Calculated properties

| Crystal | Case | Method | Remark | Initial-state In 1s core-level shift (CLS) from the mean In binding energy in the defect-free film [eV] | Initial-state indium 1s core-electron binding energy minus that of the same atom without the defect [eV] |
|---|---|---|---|---|---|
| indium gallium oxide (amorphous, 2 In per 1 Ga) | In atom (bonded to 6 O; 2.48 Å from the defect) at an O vacancy (charge +2; the missing O was bonded to 2 In and 1 Ga; nearest metals Ga at 2.0 Å, In at 2.3 Å, In at 2.5 Å, Ga at 2.7 Å and In at 3.0 Å) | DFT-r2SCAN | not checked against measurements; a learned potential made the glass; without the cell's charged background, about 0.2 eV higher per unit of positive charge; with the core hole its sign may differ | 0.14 | 0.45 |
| indium gallium oxide (amorphous, 3 In per 1 Ga) | In atom (bonded to 6 O; 3.91 Å from the defect) at interstitial H (charge -1; as H on metal; nearest metals In at 1.8 Å, In at 1.9 Å, Ga at 2.8 Å, In at 3.1 Å and In at 3.4 Å) | DFT-r2SCAN | not checked against measurements; a learned potential made the glass; usually not the lowest form at this charge; without the cell's charged background, about 0.2 eV higher per unit of positive charge; with the core hole its sign may differ | -0.03 | -0.05 |